Calculated properties

MgTiN2 (I-42d) by r2SCAN+rVV10 -> density 3.35 g/cm³, energy above competing phases 149 meV/atom, cohesive energy 5.56 eV/atom
triclinic manganese aluminum fluoride (MnAlF6) (P-1) by r2SCAN+U -> density 3.55 g/cm³, energy above competing phases 34 meV/atom
hexagonal scandium niobium nitride (Sc3NbN4) (P63/mmc) by DFT-r2SCAN -> density 5.34 g/cm³, cohesive energy 6.73 eV/atom, states at Fermi level 0.047 per eV per atom
orthorhombic lithium silver selenide (Li4Ag3Se) (Cmcm) by DFT-r2SCAN -> density 5.29 g/cm³, energy above competing phases 47 meV/atom, cohesive energy 2.76 eV/atom, states at Fermi level 0.17 per eV per atom